Simulation summary

According to r²SCAN, the (10-17) surface of Zr2Mn3Ni (space group R-3m) has a γ_surf of 2.17 J/m^2.
According to r²SCAN, Ca₁₁Fe₂N₁₀ (space group Cm) (remark: the magnetic order is undecided) has a maximum atomic magnetic moment μ_max of 1.47 μ_B, a volume magnetization μ0M of 0.00 T and a ferromagnetic stabilization energy relative to the lowest competing magnetic order of -1 meV per magnetic atom.